First-principles data

r2SCAN+rVV10 predicts that Ba₂Zr₆BCl₁₇ (I4/m) has a bulk modulus B_0 of 25 GPa.

r2SCAN meta-GGA gives Sr4Rh2HfO9 (P321) a bulk modulus B_0 of 112 GPa.

r2SCAN+rVV10 predicts that TeSe (P2₁2₁2₁) has a bulk modulus B_0 of 10 GPa.

r2SCAN meta-GGA gives Na₂MgCl₄ (Pbam) a bulk modulus B_0 of 30 GPa.

r2SCAN+U gives cubic Cr₃B₇O₁₃Cl a bulk modulus B_0 of 171 GPa.

r2SCAN meta-GGA predicts that RhBi₂ (P2₁/c) has a bulk modulus B_0 of 92 GPa.

r2SCAN meta-GGA predicts that Sc₂Zn₂Sn (P4/mbm) has a bulk modulus B_0 of 84 GPa.

r2SCAN meta-GGA gives Li₉NS₃ (Pm-3m) a bulk modulus B_0 of 50 GPa.

r2SCAN meta-GGA gives Ag2Ga2TeS3 (C2) a bulk modulus B_0 of 59 GPa.

r2SCAN meta-GGA gives Hf6RhIn2 (P-62m) a bulk modulus B_0 of 121 GPa.

r2SCAN meta-GGA gives NbCoIr₂ (Cmcm) a bulk modulus B_0 of 276 GPa.

r2SCAN meta-GGA gives Sc₄CoNi₂Ir (R-3m) a bulk modulus B_0 of 121 GPa.